DFT results

a free-standing (101) film of 12 cation layers cut from polar orthorhombic (Pca21) ZrO2, polar axis c, 1×2 cell, with 1 × (O²⁻ added on the positive face and O²⁻ taken off on the negative face) per 74 Å² cell
functional: one-shot HSE06 on r2SCAN+rVV10 orbitals and geometries
remark: not checked against measurements; the k-mesh can miss a band edge
ionisation energy (polarization's positive face): 7.40 eV
ionisation energy (polarization's negative face): 6.81 eV
electron affinity (polarization's positive face): 2.45 eV
electron affinity (polarization's negative face): 1.86 eV
calculated band gap (counting any surface states): 4.95 eV

substrate-free ultrathin HfO2 film (polar orthorhombic Pmn21 parent phase, (011) orientation, 8 cation layers), planes indexed in a 3.4 Å × 5.1 Å × 3.8 Å cell, no surface passivation, +/− faces refer to the polarization as cleaved
functional: one-shot HSE06 on r2SCAN+rVV10 orbitals and geometries
remark: not checked against measurements; the film left that phase as it relaxed, and what it became depends on the search; the phase may yet survive in DFT; a lower form may have been missed; the k-mesh can miss a band edge
ionisation energy (polarization's positive face): 7.54 eV
ionisation energy (polarization's negative face): 7.54 eV
electron affinity (polarization's positive face): 2.13 eV
electron affinity (polarization's negative face): 2.13 eV
calculated band gap (counting any surface states): 5.41 eV

freestanding (010)-oriented Hf0.5Zr0.5O2 thin film 4 cation layers thick, cut from the ferroelectric orthorhombic Pca2_1 phase, polarization along the c axis, alternating Hf/Zr layers, bare surfaces
functional: HSE06 on r2SCAN+rVV10 geometries
remark: not checked against measurements; the k-mesh can miss a band edge
ionisation energy (mean of both faces): 8.12 eV
electron affinity (mean of both faces): 2.88 eV
calculated band gap (counting any surface states): 5.24 eV